At the DFT-HSE06 level, Se_O in baddeleyite (zirconium(IV) oxide) (charge +1, spin 1/2, on the O site with 3 Zr at a mean 2.09 Å, about C1 symmetry, nucleus: O with 4 Zr at 2.14 to 2.36 Å, 2.96 Å from the atom with the most spin) (remark: this charge is never the stable one) shows a ¹⁷O principal hyperfine coupling constant (smallest in magnitude) of -6.56 MHz, a ¹⁷O A-tensor eigenvalue of intermediate magnitude of -6.70 MHz, a ¹⁷O A-tensor eigenvalue of largest magnitude of -14.8 MHz and an A_iso^core(¹⁷O) of 2.04 MHz.

At the DFT-HSE06 level, S on O's site next to Ti on Hf's site in monoclinic HfO2 in P21/c (charge -2, spin 1, on the O site with 3 Hf at a mean 2.08 Å, about C1 symmetry, nucleus: O with 3 Hf at 2.10 to 2.19 Å and 1 Ti at 2.28 Å, 2.28 Å from the atom with the most spin) shows a ¹⁷O principal hyperfine coupling constant (smallest in magnitude) of 0.72 MHz, a ¹⁷O A-tensor eigenvalue of intermediate magnitude of 1.90 MHz, a ¹⁷O A-tensor eigenvalue of largest magnitude of 3.00 MHz and an A_iso^core(¹⁷O) of 0.02 MHz.